| crystal | symmetry | case | theory | remark | energy of formation [eV] |
|---|---|---|---|---|---|
| CuAl6 | C2/m | neutral Al vacancy (next to 11 Al and 1 Cu), 28-atom cell, Cu-rich | SevenNet-l3i5 (machine-learned potential) | - | 0.3 |
| C15 YRh2 | - | neutral B interstitial (B(i)), 24-atom cell, Rh-rich growth conditions | PET-OMat-S (machine-learned potential) | - | 1.2 |
| InGaAlN3 | No. 156 | neutral vacant Ga site (VGa), (0001) biaxial strain ε = -1.5% (indexed on the ordered crystal's axes), 24 atoms per cell, elemental reference states | DFT (PBEsol) | doubtful: it includes the strain energy of another functional's geometry | 7.0 |
| MoSeTe | No. 187 | neutral vacant Se site (VSe), 24-atom cell, μ_i = μ_i(pure element) | rev-vdW-DF2 | - | 3.4 |
| W3Mo | Cmmm | neutral C interstitial, 36-atom cell, W-rich | DFT (PBE) | - | 1.6 |
| NbTi3Si4 | Pmmm | neutral Nb vacancy, 32-atom cell, from the pure elements | PET-OMAD-S (machine-learned potential) | - | 1.4 |
| ordered AlTa0.5Nb0.5O4 | No. 30 | neutral vacant Al site (VAl) (site 2 of 2), 48-atom cell, μ_i = μ_i(pure element) | r2SCAN+D3(BJ)-ATM | doubtful: it includes the strain energy of another functional's geometry | 12.9 |
| TiVI6 | No. 162 | neutral vacant I site (Va(I)), 24-atom cell, μ_i = μ_i(pure element) | PBE+D3(BJ) | - | 2.1 |
| Sr4Bi3 | I-43d | neutral Sr vacancy, 28-atom cell, Sr-rich | BLYP | - | 3.0 |
| ordered Sr0.5Ca0.5TiO3 | No. 121 | neutral Li interstitial (Li(i)), 40-atom cell, μ_i = μ_i(pure element) | DFT (PBE) | doubtful: it includes the strain energy of another functional's geometry | 1.3 |
| ordered Mg0.75Zn0.25O | No. 166 | neutral vacant Mg site (VMg) (site 2 of 2), 32-atom cell, μ_i = μ_i(pure element) | DFT (PBE) | - | 8.0 |
| HfO2 | P42/nmc | neutral Hf vacancy, 24-atom cell, Hf-rich | AM05 | doubtful: it includes the strain energy of another functional's geometry | 16.8 |